{"formula": "Mo(110), with half a layer of O in threefold hollows (2×1)", "case": "C atom (in C8H10O2Ru; bonded to O and Ru) of reacted tricarbonyl(2,3-dimethylbutadiene)ruthenium (split into C8H10O2Ru (on Mo and O) and CO (on Mo)), coverage 0.89 per nm²", "xc": "r²SCAN ΔSCF on r²SCAN+rVV10 geometries", "remark": "its lab check passed, but had no case like this; other products may be lower", "C 1s binding energy (referenced to the Fermi level, calibrated to one measured line) [eV]": 286.46}
{"formula": "α-cristobalite SiO2(101) with 4.9 single silanols per nm²", "case": "C atom (in C10H31N5Ta; bonded to 3 H and N; one of 10 alike) of reacted Ta(NMe2)5 (turned into C10H31N5Ta (with H from the slab, on O)), coverage 0.61 per nm²", "xc": "PBEsol ΔSCF on r²SCAN+rVV10 geometries", "remark": "its lab check passed, but had no case like this; other products may be lower", "C 1s XPS binding energy referred to the vacuum level of the surface before adsorption and calibrated to a single measured peak [eV]": 290.83}
{"formula": "clean α-Al2O3(0001)", "case": "C atom (bonded to H, 2 C and Pt; one of 3 alike) of intact adsorbed Pt(MeCp)Me3, at a coverage of 0.73/nm²", "xc": "PBEsol ΔSCF on r²SCAN+rVV10 geometries", "remark": "its lab check passed, but had no case like this", "C 1s XPS binding energy referred to the vacuum level of the surface before adsorption and calibrated to a single measured peak [eV]": 290.21}
{"formula": "bare Si(100) in the p(2×2) buckled-dimer reconstruction", "case": "C atom (in C2H6Al; bonded to 3 H and Al; one of 2 alike) of reacted AlMe3 (split into C2H6Al (on Si) and CH3 (on Si)), at a coverage of 0.85/nm²", "xc": "r²SCAN ΔSCF on r²SCAN+rVV10 geometries", "remark": "its lab check passed, but had no case like this; other products may be lower", "C 1s XPS binding energy referred to the vacuum level of the surface before adsorption and calibrated to a single measured peak [eV]": 288.07}
{"formula": "hydroxylated monoclinic HfO2 (-111) facet with 2.3 terminal OH and 2.3 μ-OH groups per nm²", "case": "C atom (in C5H5Ru; bonded to H, 2 C and Ru; one of 5 alike) of the adsorbed product of the step O-H* + RuCp2 → O-Ru(C5H5)* + CpH, at a coverage of 0.76/nm²", "xc": "HSE06 ΔSCF on r²SCAN+rVV10 geometries", "remark": "its lab check passed, but had no case like this; the product may have lower forms", "C 1s XPS binding energy referred to the vacuum level of the surface before adsorption and calibrated to a single measured peak [eV]": 290.11}
{"formula": "bare Ru(0001)", "case": "C atom (bonded to H and 2 C; one of 2 alike) of intact adsorbed PhSH, coverage 0.99 per nm²", "xc": "RPBE ΔSCF on r²SCAN+rVV10 geometries", "remark": "its lab check passed, but had no case like this; at best metastable, as a reacted form is lower", "C 1s binding energy (referenced to the Fermi level, calibrated to one measured line) [eV]": 284.51}
{"formula": "adsorbate-free Ir(111)", "case": "C atom (bonded to 2 H and O, and to Ir of the surface) of intact adsorbed HCHO, at a coverage of 0.98/nm²", "xc": "RPBE ΔSCF on r²SCAN+rVV10 geometries", "remark": "at best metastable, as a reacted form is lower", "C 1s binding energy (referenced to the Fermi level, calibrated to one measured line) [eV]": 284.40}